r2SCAN meta-GGA run on Ru (space group P6_3/mmc), N_i–S_Ru defect pair, 96-site supercell, pair distance 2.53 Å, no shared host neighbors, N coordinated to 5 Ru finished: change in relaxation volume upon pair formation = -0.3 Å³, greatest distance moved by a host atom = 0.17 Å, net Bader charge of nitrogen = -1.02 e, shortest nitrogen-ruthenium distance = 1.97 Å, net Bader charge of sulfur = -0.47 e, shortest sulfur-ruthenium distance = 2.19 Å
r2SCAN+rVV10 run on F-covered monoclinic ZrO2(-111), 18.0 F atoms/nm², reaction Zr* + 4 F* + HNMe2(g) → Zr vacancy + ZrF3(NMe2)(g) + HF(g) at a top Zr atom (originally bonded to 6 F; already out on the surface, 6.4 Å from its lattice site), after surface restructuring, in a cell of 1.33 nm² (remark: this method missed its lab check on which materials etch; the surface has many rebuilt forms, and lower ones may exist; the surface is metastable, as it has a lower form) finished: overall ΔE per removed atom = 3.66 eV
LAK ΔSCF on r2SCAN geometries run on amorphous indium gallium zinc oxide with an atomic ratio of In:Ga:Zn = 4:2:3, Ga atom (with a share of the trapped electrons; neighbours O at 1.84, 1.91 and 2.11 Å; nearest metal Zn at 2.46 Å; 1.49 Å from the defect) at an O vacancy with one H 2.2 Å away (charge -1; as H on metal; the missing O was bonded to 1 In, 1 Ga and 2 Zn; the metals nearest to the vacant site are Zn at 1.4 Å, Ga at 1.5 Å, Zn at 2.0 Å, In at 2.4 Å and Zn at 3.4 Å) (remark: not checked against measurements; a learned potential made the glass; it may ionize in a larger cell; metals trap two of the electrons, and in HSE06 such forms are almost never as stable as charge +1; without the cell's charged background, about 0.2 eV higher per unit of positive charge) finished: XPS chemical shift ΔE_b of the Ga 2p level relative to its mean in the defect-free film = -0.58 eV
harmonic transition-state theory on optB88-vdW//rev-vdW-DF2 run on reaction Ni(CH3CH(CH2)CH3)(tmeda)Cl* → Ni(CH3C(CH2)CH3)(tmeda)Cl* + H* on Al-terminated Ni2Al3(10-11), tmeda: tetramethylethylenediamine (remark: the same calculation in rev-vdW-DF2 missed its lab check on barriers; further bonds break past the saddle) finished: log10(k_1/s⁻¹), forward step, T = 200 °C = 5.9, log10(k_1/s⁻¹), forward step, T = 300 °C = 7.2, log10(k_1/s⁻¹), forward step, T = 400 °C = 8.1
HSE06 hybrid DFT run on an O vacancy with added N near the interface of Al2O3 on 4H-SiC(0001), 0.8 Å into the amorphous Al2O3 from interface 1, the Si face, (0001), of 4H-SiC against Al2O3 (remark: one site in one model; not checked against measurements) finished: E_bind of N (isolated-atom reference, positive = stable against loss of the atom), same charge +1 with and without the atom = 4.08 eV
r2SCAN with semicore states run on non-crystalline In-Ga oxide of metal composition In:Ga = 3:1, O atom (bonded to 2 In and 2 Ga at 1.91 to 2.24 Å), non-defective cell, melt-quench realization 5 (remark: such values missed their lab check; a learned potential made the glass) finished: ¹⁷O QCC (C_Q) = -3.18 MHz
r2SCAN meta-GGA run on amorphous indium gallium zinc oxide with an atomic ratio of In:Ga:Zn = 3:2:1, O atom (neighbours Ga at 1.81 Å (which has 4 O), Zn at 1.94 Å (3 O), In at 2.09 Å (5 O); 2.86 Å from the defect) at an O vacancy (charge 0; the missing O was bonded to 1 Ga and 3 Zn; nearest metals Zn at 1.6 Å, Ga at 1.7 Å, Zn at 2.3 Å, Zn at 2.5 Å and In at 3.2 Å) (remark: such values missed their lab check; a learned potential made the glass) finished: ¹⁷O QCC (C_Q) = 4.80 MHz, quadrupole asymmetry parameter η = 0.33
RPBE on r2SCAN geometries run on chlorinated monoclinic-phase HfO2(-111), 2.3 nm⁻² terminal Cl plus 6.9 nm⁻² bridging Cl, one impact of a neutral 25 eV Ar atom, normal incidence, aimed at a point 0.1 Å from the middle of the widest gap between the top atoms, trajectory passing 0.14 Å from O 0.6 Å below the top and 1.89 Å from Hf 0.1 Å below the top, slab at 0 K (remark: not checked against measurements; one trajectory, not a mean) finished: reaction energy for initial slab + free projectile → relaxed slab + outgoing species at rest = 1.95 eV
binary-encounter-Bethe (BEB) theory on G0W0 levels//ωB97X-D3(BJ) run on gaseous ZrI4, name: zirconium tetraiodide (remark: not checked against measurements) finished: electron-impact total ionization cross section (TICS) at 10 eV = 0.155 Å², electron-impact total ionization cross section (TICS) at 12 eV = 2.81 Å², electron-impact total ionization cross section (TICS) at 15 eV = 8.50 Å², electron-impact total ionization cross section (TICS) at 20 eV = 15.3 Å², electron-impact total ionization cross section (TICS) at 30 eV = 22.8 Å², electron-impact total ionization cross section (TICS) at 50 eV = 26.5 Å²
DFT-LDA run on Pca2₁ ZrO2 with 6.25% Lu on cation sites, compensated by vacancies on 1.56% of O sites, (111) film, +2% biaxial strain, Zr30Lu2O63 SQS cell, homogeneous polarization switching via Pbcm with O crossing the cation planes (remark: the same calculation in r2SCAN+rVV10 missed its lab check; real films switch at far lower fields) finished: intrinsic E_c from the steepest slope of the path (forward) = 18.2 MV/cm, homogeneous-switching coercive field from the path's steepest slope, backward = 17.1 MV/cm
harmonic transition-state theory on optB88-vdW//rev-vdW-DF2 run on reaction Rh(C2H4)2(Cp)* → Rh(C2H4)2* + (Cp)* on Rh(111) precovered with 5.1 O per nm², slab cell with a surface area of 1.57 nm² (remark: the same calculation in rev-vdW-DF2 missed its lab check on clean surfaces' barriers; any barrier to entering the layer is left out; only an estimate, as no saddle converged; may be too fast, as any rise to the separated fragments isn't counted) finished: log10 of the probability of reaction per impinging gas molecule at 300 °C, provided the layer does not block it = -1.1
r2SCAN on HSE06 geometries run on GaAs, (V_As + Zn_Ga) complex, charge +1, spin 1/2, about Cs symmetry, nucleus: Ga with 3 As at 2.45 to 2.46 Å, with the most spin (remark: this charge is never the stable one) finished: ∫(ρ↑ − ρ↓) dV over the atom's Voronoi cell = 0.388 electrons
RPBE//r2SCAN+rVV10 run on 3C-SiC(001)-2×1, otherwise covered with H, reaction SiH3* + H* → SiH2* + H2(g) (elimination from an adsorbed fragment; the group's H leaves with the other site's H) at the two atoms of one dimer (Si-SiH3 and Si-H), in-plane supercell area 1.52 nm² (remark: not checked against measurements; the path's product lies well above the lowest) finished: reaction energy ΔE_r to the isolated products = 2.47 eV, ΔE_rxn (adsorbed products, before desorption) = 2.48 eV, product desorption energy = -0.01 eV
r2SCAN+rVV10 run on short-circuited W(110)/wurtzite Al0.67Sc0.33N(0001)/W(110) capacitor, 8 cation planes thick, ordered alloy with zigzag chains of the rarer cation, bcc W strained to fit the film, abrupt single-domain model, polarized from bottom to top, with one N moved from the film's outermost layer into the electrode at the top interface, one per 83 Å², neutral cell (remark: not checked against measurements) finished: distance from the vacancy to the nearest Sc atom after relaxation = 2.25 Å, distance from the vacancy to the nearest Al atom after relaxation = 2.06 Å, distance of the migrated N to its nearest W in the relaxed structure = 2.00 Å
r2SCAN with HSE06 band edges run on InAl3As4 (space group P-43m), point defect Bi_In, alloy with an ordered atomic arrangement finished: ZPL (e⁻ capture at q = +1) = 1.14 eV, E_rel (e⁻ capture at q = +1) = 0.14 eV, average phonon energy for electron capture in charge state +1 = 33 meV, HR factor S, lower limit (e⁻ capture, charge state +1) = 4.3, classical activation energy for non-radiative electron capture by a centre of charge +1 = 1.76 eV, full width at half maximum of the emission band at 300 K for electron capture at charge +1 = 0.21 eV
dielectric-dependent r2SCAN hybrid on r2SCAN geometries run on Si (space group Fd-3m), Mn_Si at a Lomer edge dislocation, Burgers vector 1/2⟨110⟩, line along ⟨110⟩, glide plane (001), core structure: 5/7 ring, one defect per 15.4 Å of line (remark: the same calculation in r2SCAN missed its lab check; may be much too strong, as the cell's other dislocations add to the shear; the crystal between the cell's cores is strongly sheared) finished: E_b to the dislocation (E_b > 0 attractive), E_F at midgap, q_core = -1, q_bulk = 0 = 1.49 eV
r2SCAN on HSE06 geometries run on zinc-blende SiGe, (V_Si + Sn_Ge) complex, an ordered alloy, charge +1, spin 1/2, about Cs symmetry, nucleus: Ge with 3 Si at 2.40 to 2.44 Å, 3.86 Å from the atom with the most spin, mean of 2 alike (remark: sensitive to the k-mesh) finished: ∫(ρ↑ − ρ↓) dV over the atom's Voronoi cell = 0.071 electrons
r2SCAN meta-GGA run on A1 (fcc) Cu as an ideal crystal, 0 K tensile loading normal to (11-1), laterally clamped and unsheared, slip excluded by the minimal cell, tension-positive convention finished: normal stress under 0% tensile strain = 0.1 GPa, normal stress under 3% tensile strain = 7.1 GPa, normal stress under 6% tensile strain = 12.8 GPa, normal stress under 9% tensile strain = 17.2 GPa, normal stress under 12% tensile strain = 20.5 GPa, normal stress under 15% tensile strain = 22.8 GPa
r2SCAN meta-GGA run on C substituting for Si at the coincidence interface of tetragonal MoSi2(110) with TiN(001), substituting on the most compressed Si site, one solute atom per 1.06 nm², matched at 6:12 surface cells, rotated by 1.7°, TiN strained by 2.7% and -3.8% (remark: not checked against measurements; an idealized interface, with no sites tried inside the TiN) finished: segregation energy E_seg (zero: solute substituting in bulk MoSi2, negative: bound) = -0.45 eV
PBEsol on r2SCAN geometries run on W2C (space group P-31m), vacancy-mediated magnesium diffusion, replacing tungsten, with a tungsten-site vacancy as its partner (remark: not checked against measurements; activation energies built on it missed their lab check) finished: E_m in the (001) plane = 3.23 eV, upper-bound activation energy for migration in three dimensions = 3.33 eV, E_saddle,max (solute hops) − E_min (solute–vacancy pair) = 1.50 eV
r2SCAN meta-GGA run on amorphous indium gallium zinc oxide with an atomic ratio of In:Ga:Zn = 1:1:2, O atom (bonded to 1 In, 1 Ga and 2 Zn; 2.92 Å from the defect) at an O vacancy holding one H (charge -1; as H on metal; the missing O was bonded to 1 In, 1 Ga and 1 Zn; nearest metals Ga at 1.7 Å, In at 2.2 Å, Zn at 2.4 Å, Zn at 3.1 Å and Zn at 3.2 Å) (remark: not checked against measurements; a learned potential made the glass; it may ionize in a larger cell; metals trap two of the electrons, and in HSE06 such forms are almost never as stable as charge +1; without the cell's charged background, about 0.2 eV higher per unit of positive charge; with the core hole its sign may differ) finished: O 1s binding energy shift without final-state effects, relative to the O average in the defect-free film = 0.19 eV, initial-state O 1s core-level binding energy shift relative to the same atom in the defect-free structure = -0.06 eV
rev-vdW-DF2 run on H2(ads) → 2 H(ads) on Mo(321) with 10.8 preadsorbed O atoms per nm², slab cell with a surface area of 1.11 nm² (remark: this method missed its lab check on clean surfaces' barriers; the clean surface's value is doubtful) finished: ΔΔE_TS (covered − clean, each vs. gas phase) = 0.08 eV
r2SCAN meta-GGA run on amorphous In-Ga-Zn oxide (In:Ga:Zn = 1:2:1), O atom (bonded to 1 In and 2 Ga; 3.23 Å from the defect) at an O vacancy (charge 0; the missing O was bonded to 1 In, 1 Ga and 1 Zn; nearest metals Ga at 1.7 Å, Zn at 1.7 Å, In at 2.9 Å, Ga at 3.1 Å and Ga at 3.2 Å) (remark: not checked against measurements; a learned potential made the glass; includes a lasting rearrangement of the glass; with the core hole its sign may differ) finished: O 1s binding energy shift without final-state effects, relative to the O average in the defect-free film = 0.70 eV, initial-state O 1s core-level binding energy shift relative to the same atom in the defect-free structure = 0.09 eV
harmonic transition-state theory on optB88-vdW//rev-vdW-DF2 run on Al(N(CH3)2)Cl2* → AlCl2* + N(CH3)2* on the Al-terminated NiAl(100) surface (remark: the same calculation in rev-vdW-DF2 missed its lab check on barriers) finished: log10(k_1/s⁻¹), forward step, T = 200 °C = 5.1, log10(k_1/s⁻¹), forward step, T = 300 °C = 6.6, log10(k_1/s⁻¹), forward step, T = 400 °C = 7.7, log10 of the reverse rate coefficient in s⁻¹ per surface site at 300 °C, for unit coverages of the reacting species = 8.7, log10 of the reaction probability per gas-surface collision at 300 °C = 0.0
DD-PBE0 on HSE06 geometries run on alpha-Al2O3 (space group R-3c), Ca on Al's site next to Ge on Al's site, charge -1, spin 1/2, about C3 symmetry, nucleus: Ge with 6 O at 2.02 to 2.05 Å, part of the defect and with the most spin (remark: this charge is never the stable one) finished: ⁷³Ge quadrupolar coupling constant = 5.71 MHz, ∫(ρ↑ − ρ↓) dV over the atom's Voronoi cell = 0.408 electrons
RPBE ΔSCF on r2SCAN+rVV10 geometries run on Ir(111)-(2×2) with 0.25 ML of O in fcc sites, N atom (bonded to 2 C and Si; one of 2 alike) of intact adsorbed SiH2(NMe2)2, adsorbate coverage of 0.98 per nm² (remark: its lab check passed, but had no case like this; at best metastable, as a reacted form is lower) finished: N 1s BE (vs. E_F, one-point calibration to experiment) = 398.56 eV
HSE06//r2SCAN+rVV10 run on initially bare α-MoO3(010), after replacing 1.5 O per nm² by 2 Cl each, 1.29 nm² cell (remark: a rebuilt layer, which a real surface needn't reach; the slab may be too thin) finished: ΔE_vac vs. the unmodified surface (referenced to the potential deep in the slab) = -0.43 eV
rev-vdW-DF2//r2SCAN+rVV10 run on otherwise unpassivated GaN(11-20) surface, reaction H2O(g) + C2H5* → OH* + C2H6(g) (exchange with a surface group; the molecule's H atom bonds to the surface group's C atom, and the rest of the molecule stays on the surface) at a surface Ga atom, H on an adjacent N, 1.14 nm² surface cell (remark: not checked against measurements) finished: adsorption energy before reaction (negative if bound) = -1.41 eV, reaction energy with both reactants and products at infinite separation = -0.17 eV, ΔE_rxn from the separated reactants to the separated products, at the most favourable site found = -0.89 eV, reaction energy ΔE, separated reactants → adsorbed products (before desorption) = -0.58 eV, product desorption energy = 0.41 eV
harmonic transition-state theory on RPBE//rev-vdW-DF2 run on H2* → 2 H* on aluminum/scandium-terminated Al3Sc(111) precovered with 8.6 chlorine atoms per square nanometre, slab cell with a surface area of 1.16 nm² finished: log10(k_1/s⁻¹), forward step, T = 200 °C = 0.8, log10(k_1/s⁻¹), forward step, T = 300 °C = 2.3, log10(k_1/s⁻¹), forward step, T = 400 °C = 3.3, log10 of the reverse rate coefficient in s⁻¹ per surface site at 300 °C, for unit coverages of the reacting species = 3.7, log10 of the probability of reaction per impinging gas molecule at 300 °C, provided the layer does not block it = -9.7
r2SCAN+rVV10 run on antipolar orthorhombic (Pbca) HfO2 with Al on 6.25% of the cation sites and H on 3.12% of the anion sites, stress-free, one quasi-random Hf30Al2O62H2 cell (remark: not checked against measurements) finished: shortest pseudocubic lattice parameter = 4.973 Å, intermediate pseudocubic lattice parameter = 5.012 Å, longest pseudocubic lattice parameter = 5.187 Å
PBEsol ΔSCF on HSE06 geometries run on Si0.5Ge0.5(001) channel strained to Si with HfO2/SiO2 as gate dielectric, O atom (bonded to 2 Si at 1.67 to 1.69 Å and 1 Hf at 2.48 Å; 0.6 Å into the amorphous SiO2 from the SiO2/HfO2 interface nearest the channel's lower face) in a stack (remark: atoms' shifts narrowly missed their lab check; one small model of the interface; the alloy is an ordered stand-in) finished: O 1s XPS chemical shift referenced to the mean line in the interior of the amorphous SiO2 above the channel = 0.45 eV, O 1s binding energy shift due to initial-state effects, relative to the line averaged over the interior of the amorphous SiO2 film on the channel's upper side = 0.71 eV, core-hole screening component of the oxygen 1s XPS shift from the mean peak position inside the amorphous SiO2 covering the channel's top face = -0.26 eV
transition-state theory on HSE06-D3(BJ)//r2SCAN+rVV10 with a ωB97M-V cluster correction run on Ge(100)-(2×1), with one I on each dimer atom, etch step (*Ge)2(*GeI)GeI + HI(g) → (*Ge)2GeI2 + *GeHI (HI breaking the Ge-Ge dimer bond), 1.28 nm² cell (remark: r2SCAN+rVV10 missed its lab check on barriers) finished: log10 of the forward rate per vacant site (s⁻¹) from the gas at a reactant partial pressure of 1 Torr and 25 °C = -37.5, log10 of the forward rate per vacant site (s⁻¹) from the gas at a reactant partial pressure of 1 Torr and 250 °C = -20.2, log10 of the forward rate per vacant site (s⁻¹) from the gas at a reactant partial pressure of 1 Torr and 600 °C = -10.8, decadic logarithm of the barrier-crossing rate constant in s⁻¹ from the adsorbed state at 25 °C = -31.7, decadic logarithm of the barrier-crossing rate constant in s⁻¹ from the adsorbed state at 250 °C = -12.9, decadic logarithm of the barrier-crossing rate constant in s⁻¹ from the adsorbed state at 600 °C = -2.9